Computed values

a (001)-oriented monoclinic Rb2Te5 surface (C2/m) (5.1 Å thick) was studied in DFT (PBEsol), where its theoretical bandgap energy equals 0.95 eV.

Within r2SCAN meta-GGA, a (0001)-oriented trigonal Pt7Pd2 surface (P-31m) (13.5 Å thick) is found to have a mean nearest-neighbour distance of 2.760 Å, a height difference between the highest and lowest nuclei in the film of 11.35 Å and a shortest nearest-neighbor distance of 2.758 Å.

monoclinic CsHgBrI2 (P21/m) was studied in r2SCAN meta-GGA, where its average electron effective mass equals 0.57 m₀.

Within r2SCAN meta-GGA, the (100) surface of WPt2Ni (I4/mmm) (5.7 Å film) is found to have a vacuum work function of 5.33 eV.

Within r²SCAN+D3(BJ)-ATM, O(i)× in trigonal Hf5TaC2 (P3m1) (32-atom simulation cell) is found to have a DOS within ~0.4 eV of EF of 0.585 states/eV per atom.

The (110) surface of Rb2NaRhF6 (Fm-3m) (9.0 Å film) was studied in N12, where its E_vac − E_CBM equals 3.49 eV.

a (11-20)-oriented Ta2AlC MAX phase surface (P63/mmc) (7.7 Å thick) was studied in HSE06 hybrid DFT, where its vacuum work function equals 3.74 eV.

a (001)-oriented orthorhombic Ti3Ni surface (Cmcm) (6.1 Å thick) was studied in HSE06 hybrid DFT, where its vacuum work function equals 3.98 eV.

Within HSE06 hybrid DFT, N substituting for O (3-fold site) in Mg3ZnSi2O8 (R-3m) (1 in 16) is found to have a theoretical widest gap in the density of states around EF of 2.457 eV, a theoretical E_LUMO − E_HOMO of 1.786 eV, a net spin magnetization integrated over the cell of 1 μ_B and a max. atomic spin moment ms of 0.531 μ_B.

Ge substituting for As in Sc4Sb2AsTe (P2/m) (1 in 4) was studied in DFT (PBEsol), where its DOS within ~0.4 eV of EF equals 0.314 states/eV per atom.

Within MACE-MPA-0 (machine-learned potential), monoclinic InAl4BP6 (Cm) is found to have a volume per atom of 20.1 Å³/atom.

Within PBEsol+DMFT, a (001)-oriented monoclinic CoTi2S4 surface (C2/m) (5.1 Å thick) is found to have a maximum long-time d-shell magnetic moment in the paramagnetic phase of 0.565 μ_B, an instantaneous d-shell moment (maximum over sites) of 1.571 μ_B and a quasiparticle mass renormalisation of 1.421.